Simulation summary

Formula, System, Theory, Remark, "sum of the lowest formation energy and the long-range migration barrier, charge +1 [eV]"
H_i in amorphous InGaZnO4, "model 8 (168 atoms/cell), Fermi level at EC, reservoir ½H2", DFT-r2SCAN, "a learned potential made the glass; the activation energy is too high, to judge by measurements; corrected for the glass's own relaxation", 0.03
hydrogen interstitial (H_i) in a-In-Ga-Sn-O with In:Ga:Sn = 4:1:1, "model 1 (155 atoms/cell), Fermi level at EC, reservoir ½H2", HISS, "a learned potential made the glass; the activation energy is too high, to judge by measurements on In-Ga-Zn oxides", 0.28
interstitial H in amorphous In-Ga-Zn oxide (In:Ga:Zn = 1:1:2), "162-atom sample no. 4, Fermi level at the conduction band minimum, against ½H2", DD-PBE0, "a learned potential made the glass; the activation energy is too high, to judge by measurements", 0.57
H interstitial in amorphous In-Ga-O (In:Ga = 1:2), "model 2 (180 atoms/cell), Fermi level at EC, reservoir ½H2", DFT-r2SCAN, "a learned potential made the glass; the activation energy is too high, to judge by measurements", 0.28
H interstitial in amorphous In-Ga-O (In:Ga = 1:1), "model 4 (180 atoms/cell), Fermi level at EC, reservoir ½H2", DD-PBE0, "a learned potential made the glass; the activation energy is too high, to judge by measurements", 0.63
H interstitial in amorphous Sn-Zn-O (Sn:Zn = 1:1), "model 1 (155 atoms/cell), Fermi level at EC, reservoir ½H2", HISS, "a learned potential made the glass; the activation energy is too high, to judge by measurements on In-Ga-Zn oxides", 0.49
hydrogen interstitial (H_i) in a-In-Ga-Zn-O with In:Ga:Zn = 2:1:2, "model 6 (161 atoms/cell), Fermi level at EC, reservoir ½H2", DFT-HSE06, "a learned potential made the glass; the activation energy is too high, to judge by measurements", 0.15
H interstitial in amorphous In-Sn-O (In:Sn = 9:1), "model 4 (153 atoms/cell), Fermi level at EC, reservoir ½H2", DFT-HSE06, "a learned potential made the glass; the activation energy is too high, to judge by measurements on In-Ga-Zn oxides", -0.27
H interstitial in amorphous In-Ti-O (In:Ti = 5:1), "model 1 (155 atoms/cell), Fermi level at EC, reservoir ½H2", DD-PBE0, "a learned potential made the glass; the activation energy is too high, to judge by measurements on In-Ga-Zn oxides; the highest saddle's energy is only estimated", 0.46
hydrogen interstitial (H_i) in a-In-Ga-Zn-O with In:Ga:Zn = 1:2:1, "model 6 (171 atoms/cell), Fermi level at EC, reservoir ½H2", DD-PBE0, "a learned potential made the glass; the activation energy is too high, to judge by measurements", 0.60
H interstitial in amorphous Sn-Zn-O (Sn:Zn = 1:2), "model 3 (154 atoms/cell), Fermi level at EC, reservoir ½H2", DFT-r2SCAN, "a learned potential made the glass; the activation energy is too high, to judge by measurements on In-Ga-Zn oxides", 0.06
hydrogen interstitial (H_i) in a-In-Sn-Zn-O with In:Sn:Zn = 4:1:1, "model 1 (150 atoms/cell), Fermi level at EC, reservoir ½H2", HSE06 (relaxed in HSE06), "a learned potential made the glass; the activation energy is too high, to judge by measurements on In-Ga-Zn oxides", -0.13
interstitial H in amorphous In-Hf oxide (In:Hf = 5:1), "155-atom sample no. 4, Fermi level at the conduction band minimum, against ½H2", HISS, "a learned potential made the glass; the activation energy is too high, to judge by measurements on In-Ga-Zn oxides", 0.60